Relaxed structures from a DFT study of EtSH adsorbed on 4H-SiC(000-1), with one H on each top C atom

They can include metastable forms and reference structures, such as a clean host or a free molecule. Learned potentials proposed many of the starting structures, and made any amorphous part.

A slab (C50H30SSi48), relaxed in r2SCAN+rVV10 with the first 36 atoms held:
129
Lattice="10.6518 0 0 -5.3259 9.2248 0 0 0 32" pbc="T T F"
H 0 0 5
H 5.326 0 5
H 2.663 1.537 5
H 7.989 1.537 5
H 0 3.075 5
H 5.326 3.075 5
H -2.663 4.612 5
H 2.663 4.612 5
H 0 6.15 5
H 5.326 6.15 5
H -2.663 7.687 5
H 2.663 7.687 5
Si 0 0 6.491
Si 5.326 0 6.491
Si 2.663 1.537 6.491
Si 7.989 1.537 6.491
Si 0 3.075 6.491
Si 5.326 3.075 6.491
Si -2.663 4.612 6.491
Si 2.663 4.612 6.491
Si 0 6.15 6.491
Si 5.326 6.15 6.491
Si -2.663 7.687 6.491
Si 2.663 7.687 6.491
C 3.551 0 7.114
C 8.877 0 7.114
C 0.888 1.537 7.114
C 6.213 1.537 7.114
C -1.775 3.075 7.114
C 3.551 3.075 7.114
C 0.888 4.612 7.114
C 6.213 4.612 7.114
C -1.775 6.15 7.114
C 3.551 6.15 7.114
C -4.438 7.687 7.114
C 0.888 7.687 7.114
Si 3.551 0 9.005
Si 8.877 0 9.005
Si 0.888 1.537 9.005
Si 6.214 1.537 9.005
Si -1.775 3.075 9.005
Si 3.551 3.075 9.005
Si 0.888 4.612 9.005
Si 6.214 4.612 9.005
Si -1.775 6.15 9.005
Si 3.551 6.15 9.005
Si -4.438 7.687 9.005
Si 0.888 7.687 9.005
C 0 0 9.639
C 5.326 0 9.639
C 2.663 1.537 9.639
C 7.989 1.538 9.639
C 0 3.075 9.64
C 5.326 3.075 9.639
C -2.663 4.612 9.64
C 2.663 4.612 9.639
C 0 6.149 9.639
C 5.326 6.15 9.639
C -2.663 7.687 9.639
C 2.663 7.687 9.639
Si 0 -0.001 11.523
Si 5.326 0 11.522
Si 2.663 1.537 11.523
Si 7.989 1.537 11.522
Si 0 3.075 11.523
Si 5.327 3.074 11.522
Si -2.662 4.612 11.524
Si 2.663 4.612 11.523
Si 0 6.15 11.523
Si 5.327 6.15 11.522
Si -2.663 7.687 11.523
Si 2.663 7.687 11.523
C 1.775 0 12.153
C 7.101 0 12.152
C -0.888 1.537 12.152
C 4.439 1.538 12.153
C 1.775 3.074 12.152
C 7.102 3.075 12.154
C -0.887 4.612 12.155
C 4.439 4.612 12.152
C -3.55 6.15 12.154
C 1.775 6.15 12.153
C -0.888 7.687 12.152
C 4.439 7.687 12.154
Si 1.776 -0.001 14.044
Si 7.101 0 14.043
Si 4.439 1.536 14.045
Si 9.763 1.536 14.042
Si 1.775 3.073 14.042
Si 7.102 3.074 14.045
Si -0.887 4.613 14.047
Si 4.441 4.612 14.041
Si -3.55 6.15 14.044
Si 1.775 6.153 14.044
Si -0.887 7.688 14.043
Si 4.437 7.688 14.046
C 0.001 0 14.641
C 5.327 0 14.641
C 2.663 1.536 14.64
C 7.989 1.537 14.64
C 0 3.073 14.64
C 5.326 3.075 14.641
C -2.663 4.612 14.642
C 2.664 4.612 14.632
C 5.326 6.149 14.642
C 0.001 6.151 14.642
C -2.662 7.687 14.641
C 2.663 7.689 14.639
H 0 0.001 15.742
H 2.662 1.533 15.741
H 7.989 1.534 15.742
H -0.005 3.06 15.742
H 5.328 3.075 15.743
H 2.668 4.607 15.731
H 7.987 4.613 15.744
H 5.333 6.148 15.743
H 0.003 6.171 15.743
H -2.66 7.688 15.742
H 2.647 7.693 15.74
H 0.004 9.22 15.742
H 0.927 4.607 17.216
H 3.227 5.915 17.424
H 3.042 3.266 17.594
H 1.615 2.416 18.192
C 1.417 4.563 18.19
C 2.243 3.299 18.338
S 2.365 6.099 18.439
H 0.632 4.61 18.948
H 2.7 3.242 19.325

A slab (C50H30SSi48), relaxed in r2SCAN+rVV10 with the first 36 atoms held:
129
Lattice="10.6518 0 0 -5.3259 9.2248 0 0 0 32" pbc="T T F"
H 0 0 5
H 5.326 0 5
H 2.663 1.537 5
H 7.989 1.537 5
H 0 3.075 5
H 5.326 3.075 5
H -2.663 4.612 5
H 2.663 4.612 5
H 0 6.15 5
H 5.326 6.15 5
H -2.663 7.687 5
H 2.663 7.687 5
Si 0 0 6.491
Si 5.326 0 6.491
Si 2.663 1.537 6.491
Si 7.989 1.537 6.491
Si 0 3.075 6.491
Si 5.326 3.075 6.491
Si -2.663 4.612 6.491
Si 2.663 4.612 6.491
Si 0 6.15 6.491
Si 5.326 6.15 6.491
Si -2.663 7.687 6.491
Si 2.663 7.687 6.491
C 3.551 0 7.114
C 8.877 0 7.114
C 0.888 1.537 7.114
C 6.213 1.537 7.114
C -1.775 3.075 7.114
C 3.551 3.075 7.114
C 0.888 4.612 7.114
C 6.213 4.612 7.114
C -1.775 6.15 7.114
C 3.551 6.15 7.114
C -4.438 7.687 7.114
C 0.888 7.687 7.114
Si 3.551 0 9.005
Si 8.877 0 9.005
Si 0.888 1.537 9.005
Si 6.214 1.537 9.005
Si -1.775 3.075 9.005
Si 3.551 3.075 9.005
Si 0.888 4.612 9.005
Si 6.214 4.612 9.005
Si -1.775 6.15 9.005
Si 3.551 6.15 9.005
Si -4.438 7.687 9.005
Si 0.888 7.687 9.005
C 0 0 9.639
C 5.326 0 9.639
C 2.663 1.537 9.639
C 7.989 1.537 9.639
C 0 3.075 9.639
C 5.326 3.075 9.64
C -2.663 4.612 9.639
C 2.663 4.612 9.64
C 0 6.15 9.639
C 5.326 6.149 9.64
C -2.663 7.687 9.639
C 2.663 7.687 9.639
Si 0 0 11.522
Si 5.326 -0.001 11.523
Si 2.663 1.537 11.522
Si 7.989 1.537 11.523
Si 0 3.074 11.522
Si 5.326 3.075 11.523
Si -2.663 4.612 11.522
Si 2.663 4.612 11.523
Si 5.326 6.15 11.523
Si 0 6.15 11.522
Si -2.663 7.687 11.522
Si 2.663 7.688 11.522
C 1.775 0 12.153
C 7.101 0 12.153
C -0.888 1.537 12.154
C 4.438 1.537 12.152
C 1.775 3.074 12.152
C 7.102 3.075 12.154
C -0.887 4.612 12.152
C 4.439 4.612 12.155
C -3.55 6.149 12.151
C 1.775 6.15 12.152
C -0.888 7.687 12.154
C 4.438 7.688 12.152
Si 7.101 0 14.044
Si -0.887 1.537 14.045
Si 4.437 1.535 14.041
Si 1.774 3.074 14.042
Si 7.104 3.074 14.044
Si -0.887 4.612 14.043
Si 4.438 4.614 14.047
Si -3.55 6.151 14.042
Si 1.774 6.151 14.043
Si -0.889 7.687 14.045
Si 4.439 7.688 14.042
Si -3.551 9.223 14.044
C 0 0 14.641
C 5.326 0 14.641
C 2.663 1.537 14.64
C 7.989 1.537 14.642
C 0 3.075 14.64
C 5.326 3.073 14.639
C -2.662 4.613 14.639
C 2.661 4.612 14.638
C 0 6.149 14.641
C 5.327 6.152 14.637
C -2.663 7.687 14.641
C 2.663 7.687 14.64
H 5.325 0.001 15.742
H 2.66 1.534 15.741
H 7.989 1.537 15.743
H 0.001 3.076 15.742
H 5.325 3.051 15.74
H -2.65 4.621 15.741
H 2.647 4.608 15.738
H -0.001 6.149 15.742
H 5.349 6.17 15.738
H -2.669 7.682 15.742
H 2.663 7.69 15.742
H 5.327 9.221 15.742
H 6.122 4.43 17.255
H 3.833 5.726 17.408
H 3.736 3.2 17.485
C 3.436 3.808 18.342
H 2.349 3.921 18.306
C 4.111 5.167 18.304
S 5.929 5.093 18.408
H 3.7 3.266 19.25
H 3.821 5.772 19.164

A slab (C50H30SSi48), relaxed in r2SCAN+rVV10 with the first 36 atoms held:
129
Lattice="10.6518 0 0 -5.3259 9.2248 0 0 0 32" pbc="T T F"
H 0 0 5
H 5.326 0 5
H 2.663 1.537 5
H 7.989 1.537 5
H 0 3.075 5
H 5.326 3.075 5
H -2.663 4.612 5
H 2.663 4.612 5
H 0 6.15 5
H 5.326 6.15 5
H -2.663 7.687 5
H 2.663 7.687 5
Si 0 0 6.491
Si 5.326 0 6.491
Si 2.663 1.537 6.491
Si 7.989 1.537 6.491
Si 0 3.075 6.491
Si 5.326 3.075 6.491
Si -2.663 4.612 6.491
Si 2.663 4.612 6.491
Si 0 6.15 6.491
Si 5.326 6.15 6.491
Si -2.663 7.687 6.491
Si 2.663 7.687 6.491
C 3.551 0 7.114
C 8.877 0 7.114
C 0.888 1.537 7.114
C 6.213 1.537 7.114
C -1.775 3.075 7.114
C 3.551 3.075 7.114
C 0.888 4.612 7.114
C 6.213 4.612 7.114
C -1.775 6.15 7.114
C 3.551 6.15 7.114
C -4.438 7.687 7.114
C 0.888 7.687 7.114
Si 3.551 0 9.005
Si 8.877 0 9.005
Si 0.888 1.537 9.005
Si 6.214 1.537 9.005
Si -1.775 3.075 9.005
Si 3.551 3.075 9.005
Si 0.888 4.612 9.005
Si 6.214 4.612 9.005
Si -1.775 6.15 9.005
Si 3.551 6.15 9.005
Si -4.438 7.687 9.005
Si 0.888 7.687 9.005
C 0 0 9.639
C 5.326 0 9.639
C 2.663 1.538 9.64
C 7.989 1.537 9.639
C 0 3.075 9.64
C 5.326 3.075 9.64
C -2.663 4.612 9.639
C 2.663 4.612 9.64
C 0 6.149 9.639
C 5.326 6.15 9.639
C -2.663 7.687 9.639
C 2.663 7.687 9.639
Si -0.001 0 11.522
Si 5.326 -0.001 11.523
Si 2.662 1.537 11.523
Si 7.989 1.537 11.522
Si 0 3.075 11.524
Si 5.326 3.075 11.523
Si -2.663 4.613 11.523
Si 2.663 4.612 11.523
Si 0 6.15 11.522
Si 5.326 6.15 11.523
Si -2.663 7.686 11.522
Si 2.663 7.687 11.522
C 1.775 -0.001 12.152
C 7.101 0 12.153
C -0.888 1.537 12.154
C 4.438 1.537 12.153
C 1.776 3.075 12.156
C 7.102 3.075 12.152
C -0.888 4.612 12.154
C 4.438 4.612 12.153
C -3.551 6.149 12.154
C 1.775 6.15 12.152
C -0.888 7.687 12.153
C 4.438 7.688 12.152
Si -0.887 1.537 14.045
Si 4.438 1.535 14.043
Si 1.775 3.076 14.048
Si 7.103 3.074 14.041
Si -0.887 4.612 14.045
Si 4.438 4.615 14.044
Si -3.552 6.15 14.046
Si 1.775 6.151 14.042
Si -0.888 7.686 14.044
Si 4.438 7.687 14.043
Si -3.552 9.223 14.041
Si 1.776 9.223 14.045
C 0 -0.001 14.64
C 2.662 1.535 14.64
C 7.988 1.537 14.641
C -0.001 3.075 14.643
C 5.327 3.074 14.634
C -2.664 4.612 14.642
C 2.663 4.614 14.642
C 0 6.15 14.64
C 5.325 6.152 14.639
C -2.663 7.688 14.641
C 2.663 7.687 14.64
C 0 9.224 14.641
H 2.656 1.518 15.741
H 7.99 1.538 15.743
H -0.003 3.075 15.744
H 5.331 3.068 15.733
H -2.658 4.611 15.743
H 2.665 4.638 15.742
H 0.003 6.15 15.742
H 5.31 6.156 15.74
H -2.664 7.689 15.742
H 2.667 7.681 15.742
H -0.001 9.22 15.741
H 5.326 9.221 15.741
H 3.495 3.07 17.164
H 5.78 4.378 17.463
H 5.588 1.725 17.63
H 4.135 0.877 18.166
C 3.941 3.024 18.158
C 4.758 1.759 18.34
S 4.88 4.56 18.445
H 3.126 3.073 18.882
H 5.174 1.7 19.346
